Simulation summary

Sc3HgN (Pm-3m), (210) surface / r²SCAN / electron work function 3.00 eV
Nb6Ni7 (R-3m), (01-12) surface / r²SCAN / electron work function 4.23 eV
C15 HfW2 (Fd-3m), (311) surface / r²SCAN / electron work function 4.04 eV
ErZnAsSe (P4/nmm, no. 129), (104) face / r²SCAN / electron work function 4.74 eV